We ran LAK on r2SCAN geometries on an O atom (bonded to 1 In, 1 Ga and 2 Zn; 3.73 Å from the defect) at an O vacancy holding two H (charge +2; as one H on metal and a hydroxyl; the missing O was bonded to 2 In and 1 Zn; nearest metals In at 2.1 Å, Zn at 2.1 Å, In at 2.2 Å, Ga at 2.9 Å and Zn at 3.4 Å) in a-InGaZnO₄ (cooling rate 3 K/ps) (remark: such values missed their lab check; a learned potential made the glass) and found that its oxygen-17 quadrupolar coupling C_Q is 3.15 MHz.